## Y2Zn17 [R-3m], (0001) biaxial strain, ε = +2.4%
revTPSS results
remark: doubtful
extinction coefficient at 589 nm: 5.057

## WMo4Si3 [I4/mcm], +2.25% shear, axes [100] and [001]
GGA-PBEsol results
remark: doubtful: two programs disagree under PBEsol
extinction coefficient at 589 nm: 2.691

## W3Pb [Pm-3n], (111) biaxial strain, ε = +1.5%
GGA-PBEsol results
remark: doubtful: two programs disagree under PBEsol
extinction coefficient at 589 nm: 3.352

## W3MoO12 [I4mm], [100] axis strained uniaxially by +1.2%
GGA-PBEsol results
remark: doubtful
extinction coefficient at 589 nm: 0.506

## trirutile Ta2VO6, (001) biaxial strain, ε = +3%
r2SCAN meta-GGA results
remark: not the ground state; doubtful: two programs disagree under PBEsol
extinction coefficient at 589 nm: 0.887
extinction coefficient at 193 nm: 1.235

## YLuN2 [P-3m1], 8 GPa
r2SCAN meta-GGA results
remark: doubtful
extinction coefficient at 589 nm: 0.825

## Sc3SbSe2Te4 [Pm]
Hartree-Fock results
remark: doubtful
extinction coefficient at 589 nm: 0.000

## Hf3In [P63/mmc]
r2SCAN meta-GGA results
remark: doubtful: two programs disagree under PBEsol
extinction coefficient at 589 nm: 2.768

## SrCaTe4 [P4/nbm]
r2SCAN meta-GGA results
remark: doubtful: two programs disagree under PBEsol
extinction coefficient at 589 nm: 1.367

## BeAg2GeS4 [I-4]
r2SCAN meta-GGA results
remark: doubtful: two programs disagree under PBEsol
extinction coefficient at 589 nm: 0.047

## VPt8 [I4/mmm]
GGA-PBEsol results
remark: doubtful: two programs disagree under PBEsol
extinction coefficient at 589 nm: 5.443

## Ca4Al2Ge2AsP [Pm]
HSE06 hybrid DFT results
remark: doubtful
extinction coefficient at 589 nm: 0.735

## Hf6CrSn2 [P-62m], (10-10) biaxial strain, ε = +3.6%
GGA-PBEsol results
remark: doubtful: two programs disagree under PBEsol
extinction coefficient at 589 nm: 2.931

## AgSn [Cmmm]
GGA-PBEsol results
remark: doubtful
extinction coefficient at 589 nm: 4.512

## MgCd3Se2Te2 [Cmm2]
HSE06 hybrid DFT results
remark: doubtful
extinction coefficient at 589 nm: 0.232

## manganese tetraboride [Pnnm]
GGA-PBEsol results
remark: doubtful: two programs disagree under PBEsol
extinction coefficient at 589 nm: 1.018

## MnCo2Ge [Fm-3m]
GGA-PBEsol results
remark: doubtful: two programs disagree under PBEsol
extinction coefficient at 589 nm: 3.611

## InGa3PSb3 [Amm2], (100) biaxial strain, ε = -3%
PBE0 results
remark: doubtful
extinction coefficient at 589 nm: 0.154

## Ca2OsBiO6 [R-3]
r2SCAN meta-GGA results
remark: doubtful: two programs disagree under PBEsol
extinction coefficient at 589 nm: 0.595

## Pb4SSe2Te [Cccm]
GGA-PBEsol results
remark: doubtful
extinction coefficient at 589 nm: 3.845

## In3GaAs3Bi [P4/mmm]
r2SCAN+rVV10 results
remark: doubtful
extinction coefficient at 589 nm: 4.639

## Zr4RuCo [I422]
r2SCAN meta-GGA results
remark: doubtful: two programs disagree under PBEsol
extinction coefficient at 589 nm: 3.492

## As4Se2S3 [C2/c], [100] axis strained uniaxially by -2.4%
HSE06+D3(BJ) results
remark: doubtful
extinction coefficient at 589 nm: 0.382

## magnesium orthogermanate [C2/m], lattice fixed to that of Mg2SnO4
mTASK results
extinction coefficient at 589 nm: 0.000

## Rb2HgF6 [Fm-3m]
r2SCAN meta-GGA results
remark: doubtful: two programs disagree under PBEsol
extinction coefficient at 589 nm: 0.965

## Ag2Bi2ZrO4Se2 [I4/mmm], -1.5% biaxial strain in the (001) plane
HSE06 hybrid DFT results
remark: doubtful
extinction coefficient at 589 nm: 0.510

## Si4Ge3Sn [Cmm2]
TASK results
remark: doubtful
extinction coefficient at 589 nm: 0.193

## P4Se2S3 [C2/c], lattice fixed to that of As4Se2S3
r2SCAN+rVV10 results
remark: doubtful
extinction coefficient at 589 nm: 0.695

## Cu2CoI4 [Fmm2]
GGA-PBEsol results
remark: doubtful: two programs disagree under PBEsol
extinction coefficient at 589 nm: 0.547

## Rh8CuNi [P4/mmm], 16 GPa
GGA-PBEsol results
remark: doubtful: two programs disagree under PBEsol
extinction coefficient at 589 nm: 6.016

## Ca3In3Sn2VO14 [P321]
optPBE-vdW results
remark: doubtful
extinction coefficient at 589 nm: 0.485

## V5RhGa2 [P-4m2]
GGA-PBEsol results
remark: doubtful: two programs disagree under PBEsol
extinction coefficient at 589 nm: 4.022
extinction coefficient at 193 nm: 2.256